InGa4AlP6 in P3m1, No. 156 / GGA-PBE / orientationally averaged effective hole mass (harmonic average) 0.319 mₑ
ordered Mg0.5Zn0.5O in P-4m2, No. 115, (001)-plane biaxial strain: +1.2% / GLLB-SC / orientationally averaged effective hole mass (harmonic average) 1.001 mₑ
magnesium metagermanate (MgGeO3) in P4mm, No. 99, P = 1.5 GPa / DFT-LDA (remark: doubtful) / orientationally averaged effective hole mass (harmonic average) 1.129 mₑ
Hf4Sn2SiGeO16 in Pmmm, +1% uniaxial strain along [010] / BLYP / orientationally averaged effective hole mass (harmonic average) 1.801 mₑ
AgInSeS in I2_12_12_1, No. 24, fixed AgGaSeS cell / r²SCAN / orientationally averaged effective hole mass (harmonic average) 0.322 mₑ
H2SeO4 in P2_12_12_1, No. 19 / r2SCAN+D3(BJ) (remark: doubtful) / orientationally averaged effective hole mass (harmonic average) 4.683 mₑ
ordered ScTa0.5Nb0.5O4 in C2, No. 5, fixed Y2TaNbO8 cell / GGA-PBE / orientationally averaged effective hole mass (harmonic average) 1.764 mₑ
Hf3Se2S4 in P-1, No. 2 / GLLB-SC / orientationally averaged effective hole mass (harmonic average) 0.773 mₑ
In3GaTe4, sheet / GGA-PBE / orientationally averaged effective hole mass (harmonic average) 2.860 mₑ
BaSr2Zr3O9 in P4/mmm, No. 123 / GGA-PBEsol (remark: doubtful) / orientationally averaged effective hole mass (harmonic average) 1.262 mₑ
GeTiO3 in Amm2, No. 38 / mBJ / orientationally averaged effective hole mass (harmonic average) 0.877 mₑ
Ge3Si5 in Amm2 / GGA-PBE / orientationally averaged effective hole mass (harmonic average) 0.154 mₑ
ordered CdS0.125Se0.875 in Pm, No. 6 / DFT-LDA / orientationally averaged effective hole mass (harmonic average) 0.165 mₑ
ordered W0.75Mo0.25Te2 in P-6m2, No. 187, ε_[11-20] = +2.4%, uniaxial / r2SCAN+rVV10 (remark: doubtful) / orientationally averaged effective hole mass (harmonic average) 1.192 mₑ
La2AlLuO6 in Pm / GGA-PBE / orientationally averaged effective hole mass (harmonic average) 2.696 mₑ
Mg6S3SeTe2 in P3m1, No. 156 / DFT-LDA / orientationally averaged effective hole mass (harmonic average) 0.482 mₑ
ordered YSc0.5In0.5N2 in I-4m2, No. 119 / GGA-PBEsol / orientationally averaged effective hole mass (harmonic average) 0.408 mₑ
zabuyelite (lithium carbonate), (100)-plane biaxial strain: -2.25% / GGA-PBEsol (remark: doubtful) / orientationally averaged effective hole mass (harmonic average) 5.143 mₑ
GaAl6As7 in R3m, No. 160 / GGA-PBE / orientationally averaged effective hole mass (harmonic average) 0.214 mₑ
cubic caesium cadmium bromide / r²SCAN (remark: doubtful) / orientationally averaged effective hole mass (harmonic average) 1.312 mₑ
ordered Sn0.2Si0.8C in R3m, No. 160 / DFT-LDA / orientationally averaged effective hole mass (harmonic average) 0.610 mₑ
BaPbHf2O6 in Pmm2 / RPBE (remark: doubtful) / orientationally averaged effective hole mass (harmonic average) 1.614 mₑ
orthorhombic magnesium germanium nitride / PBE+D3 / orientationally averaged effective hole mass (harmonic average) 0.553 mₑ
V2Mo2O11 in R-3m / PBE+D3(BJ) (remark: doubtful) / orientationally averaged effective hole mass (harmonic average) 2.099 mₑ
K3B2Nb3O12 in P31m, +2.4% biaxial strain in the (0001) plane, other dimensions held / GGA-PBEsol (remark: doubtful) / orientationally averaged effective hole mass (harmonic average) 2.047 mₑ / E_strained − E_unstrained 17.55 meV/atom
O3-sodium cobalt oxide in R-3m, No. 166, ε_[1-100] = +1%, uniaxial / WC (remark: doubtful) / orientationally averaged effective hole mass (harmonic average) 4.544 mₑ
SnSiC2 in P63mc, -1.5% uniaxial strain along [11-20] / GGA-PBEsol / orientationally averaged effective hole mass (harmonic average) 0.499 mₑ / E_strained − E_unstrained 2.992 meV/atom / uniaxial stress (tension positive) -4.731 GPa
ScIn2GaN4 in Cm, -1% biaxial strain in the (001) plane / GGA-PBEsol (remark: doubtful) / orientationally averaged effective hole mass (harmonic average) 1.140 mₑ
Cu2ScAlO4 in C2/m, No. 12 / GGA-PBEsol (remark: doubtful) / orientationally averaged effective hole mass (harmonic average) 5.450 mₑ
CaCl2-type calcium bromide in Pnnm, No. 58, (100)-plane biaxial strain: -1.2% / GGA-PBEsol / orientationally averaged effective hole mass (harmonic average) 0.933 mₑ / E_strained − E_unstrained 1.047 meV/atom / average in-plane stress (tensile positive) -0.396 GPa
La3ScO6 in Cm, No. 8 / GGA-PBE (remark: doubtful) / orientationally averaged effective hole mass (harmonic average) 2.708 mₑ
TaSbV2O10 in P4, No. 75, (001)-plane biaxial strain: -1.6% / RPBE / orientationally averaged effective hole mass (harmonic average) 2.420 mₑ